DFT results

| compound | case | functional | remark | barrier height [eV] |
|---|---|---|---|---|
| methylated amorphous SiO2 with 2.8 Si-CH3/nm² and 1.4 OH/nm² (model of SiOCH) | reaction C8H18O3P* + H* → OctPO3H2 at a full inhibitor layer of octylphosphonic acid (bound by OctPO3H2 + OH* → PC8H18O3* + H2O; 0.7 per nm²), cell footprint 1.45 nm² | HSE06-D3(BJ)//r2SCAN+rVV10 | r2SCAN+rVV10 missed its lab check on layers' densities and losses; crowded by its periodic images; one patch of a glass that a learned potential made; the products lie above the transition state; the saddle may be that of another motion; the slab may have a lower form | 0.91 |